## FeCoB (Ima2)
MACE-MPA-0 (machine-learned potential) results
bulk modulus: 240 GPa

## CaSnO3 (C2/m)
r²SCAN results
remark: without LO-TO splitting
highest zone-center phonon frequency: 706 cm⁻¹

## Zr2Si (I4/mcm), -1.6% biaxial strain in the (001) plane
r²SCAN results
strain normal to the (001) plane: 1.015 %

## orthorhombic Ca2PbSb2 (No. 71)
r²SCAN results
volume: 30.3 Å³ per atom

## hexagonal PtZnIn2 (No. 194)
PET-OMAD-S (machine-learned potential) results
remark: doubtful: the cell is unstable against strain in DFT
elastic constant C44: 2.89 GPa
Poisson's ratio (Hill average): 0.462

## cubic MgZrAuZn (No. 216)
HSE results
density of states within about 0.2 eV of the Fermi level: 0.354 states/eV per atom
mean Fermi velocity: 6.627 10⁵ m/s
shear modulus (Hill average): 45.07 GPa
Young's modulus (Hill average): 118.4 GPa
elastic constant C11: 139.7 GPa
elastic constant C12: 88.82 GPa

## orthorhombic Ge4Se2STe (No. 65)
SevenNet-l3i5 (machine-learned potential) results
volume: 23.2 Å³ per atom

## ZnCdCu4O6 (Pmm2)
PBEsol+DMFT results
largest lasting moment of a d shell in the paramagnet: 0.838 μB
largest instantaneous moment of a d shell: 0.935 μB

## monoclinic LaMoN3 (No. 11)
r²SCAN results
highest zone-centre vibration of the computed cell: 935.5 cm⁻¹

## cubic ZnNbCu4 (No. 216), in the unit cell of MgNbCu4
r²SCAN results
remark: without LO-TO splitting
highest zone-center phonon frequency: 338 cm⁻¹

## rhombohedral Al5PAs3Sb (No. 160)
PET-OMat-S+D3(BJ) (machine-learned potential) results
volume: 23.4 Å³ per atom

## Ti4Pt3Cu (Pmmm)
PET-OMat-S (machine-learned potential) results
lowest optical phonon at the zone centre (negative if imaginary): 49.58 cm⁻¹

## K2Ta2SeS3 (P3m1)
r2SCAN+rVV10+SOC results
volume: 20.3 Å³ per atom

## monoclinic Ba2CaPbS4 (No. 10)
HSE results
remark: doubtful
mean electron effective mass: 0.48 electron masses

## InGaSSe (R3m), -3% biaxial strain in the (0001) plane
HSEsol results
calculated smallest direct gap: 1.929 eV

## BaRh3B2 (P6/mmm), -2% biaxial strain in the (0001) plane
HSE results
density of states within about 0.2 eV of the Fermi level: 0.255 states/eV per atom
energy relative to the unstrained cell: 15.63 meV/atom
mean in-plane stress, positive in tension: -9.246 GPa